Calculated properties

crystal, space group, case, method, remark, result, observed
hexagonal CePd2Zn3, P6/mmm, -, PET-OMat-S (machine-learned potential), -, ΔH_f -0.57 eV per atom, -
tetragonal WO3, P4/ncc, +2.4% uniaxial strain along [100], PBEsol, -, calculated band gap 0.50 eV, "unstrained WO3 (monoclinic, P21/c): band gap = 2.8 eV"
monoclinic C6H6N2OSe2, P2_1, -, r2SCAN+D3(BJ), doubtful, effective mass of electrons 5.32 m0, -
triclinic CsPbInBr5Cl, P1, -, PBEsol, doubtful, cell length b 7.372 Å; c-axis length 7.697 Å; shortest center-to-vertex distance in the In coordination polyhedron 2.539 Å; d_max from In to its first coordination shell 2.690 Å, -
rhombohedral FeCu2Al4, R3m, -, optB88-vdW, doubtful: it includes the strain energy of another functional's geometry, ΔH_f -0.23 eV per atom, -
SnInBiTe4, -, "freestanding sheet, uniaxial ε = +3% along the shortest lattice translation", PBEsol, -, E(ε) − E(0) 2.803 meV/atom; uniaxial stress as force per unit width (positive for tension) 1.477 N/m, -
GaAlBAs2P, P1, -, HSE06, -, V/N 18.7 Å3/atom, -
orthorhombic C2HgN2O2, Cmce, at a pressure of 3 GPa, HSE06+D3, -, V/N 13.8 Å3/atom, -